Computed values

formula & theory & remark & result \\
\hline
amorphous Si–Y–O (21.7 at.% Si, 13.9 at.% Y and 64.3 at.% O) & a learned potential & - & density 3.441 g/cm^3; atomic density (N) 72.022 atoms/nm³; ⟨CN_cation⟩ 4.994 \\
amorphous InSiTe (atomic ratio In:Si:Te = 20:29:51) & r2SCAN+rVV10 & a learned potential made the glass & density 4.87 g/cm^3 \\
amorphous Hf–Al–Zr–O (18 at.% Hf, 11.6 at.% Al, 5.6 at.% Zr and 64.7 at.% O) & r2SCAN+rVV10 & a learned potential made the glass & density 7.146 g/cm^3; elastic modulus 155.258 GPa; ⟨CN_cation⟩ 5.840; average bond distance 2.037 Å; formation energy per atom (E$_{form}$) -3.559 eV atom⁻¹ \\
amorphous Si–La–Al–O (21.4 at.% Si, 9.3 at.% La, 5 at.% Al and 64.3 at.% O) & r2SCAN+rVV10 & a learned potential made the glass & density 3.619 g/cm^3; elastic modulus 74.733 GPa; ⟨CN_cation⟩ 4.824; average bond distance 1.983 Å; formation energy per atom (E$_{form}$) -3.222 eV atom⁻¹ \\
amorphous Sn–Ga–Zn–O (19.5 at.% Sn, 14 at.% Ga, 3.3 at.% Zn and 63.2 at.% O) & r2SCAN+rVV10 & a learned potential made the glass & density 6.169 g/cm^3; elastic modulus 128.291 GPa; ⟨CN_cation⟩ 5.330; average bond distance 2.009 Å; formation energy per atom (E$_{form}$) -1.822 eV atom⁻¹ \\
amorphous La–Hf–Zr–Te–O (21.8 at.% La, 11.5 at.% Hf, 1.8 at.% Zr, 1.8 at.% Te and 63 at.% O) & r2SCAN+rVV10 & a learned potential made the glass & density 7.03 g/cm^3 \\
amorphous Ta–Si–Sc–O (13 at.% Ta, 11.7 at.% Si, 7.8 at.% Sc and 67.5 at.% O) & a learned potential & - & density 4.761 g/cm^3; atomic density (N) 69.781 atoms/nm³; ⟨CN_cation⟩ 5.025 \\
amorphous Si–Al–O–N (22.1 at.% Si, 18.1 at.% Al, 37.1 at.% O and 22.7 at.% N) & r2SCAN+rVV10 & a learned potential made the glass & density 2.928 g/cm^3; elastic modulus 158.475 GPa; ⟨CN_cation⟩ 4.179; average bond distance 1.760 Å; formation energy per atom (E$_{form}$) -2.266 eV atom⁻¹ \\
amorphous GeTeS (atomic ratio Ge:Te:S = 50:23:27) & r2SCAN+rVV10 & a learned potential made the glass & density 4.61 g/cm^3 \\
amorphous Ti–La–Hf–O (13.1 at.% Ti, 12.8 at.% La, 9.6 at.% Hf and 64.5 at.% O) & r2SCAN+rVV10 & a learned potential made the glass & density 6.31 g/cm^3 \\
amorphous Al–Hf–O (33 at.% Al, 5.8 at.% Hf and 61.2 at.% O) & r2SCAN+rVV10 & a learned potential made the glass & density 4.47 g/cm^3 \\
amorphous Si58La42 oxide & a learned potential & - & density 4.140 g/cm^3; atomic density (N) 67.388 atoms/nm³; ⟨CN_cation⟩ 5.326 \\
amorphous FeGaB (atomic ratio Fe:Ga:B = 62:17:21) & r²SCAN & a learned potential made the glass & density 7.336 g/cm^3; ⟨CN⟩ 11.82; average bond distance 2.484 Å; formation energy per atom (E$_{form}$) -0.007 eV atom⁻¹ \\
amorphous Zn–Hf–O (33.3 at.% Zn, 11.1 at.% Hf and 55.6 at.% O) & r2SCAN+rVV10 & a learned potential made the glass & density 6.882 g/cm^3; elastic modulus 105.441 GPa; ⟨CN_cation⟩ 4.697; average bond distance 2.024 Å; formation energy per atom (E$_{form}$) -2.251 eV atom⁻¹ \\
amorphous FeP (atomic ratio Fe:P = 76:24) & r²SCAN & a learned potential made the glass & density 7.04 g/cm^3 \\
amorphous Si–Y–O–N (23.7 at.% Si, 15.1 at.% Y, 43.4 at.% O and 17.7 at.% N) & r2SCAN+rVV10 & a learned potential made the glass & density 3.855 g/cm^3; elastic modulus 114.781 GPa; ⟨CN_cation⟩ 5.026; average bond distance 2.023 Å; formation energy per atom (E$_{form}$) -2.739 eV atom⁻¹ \\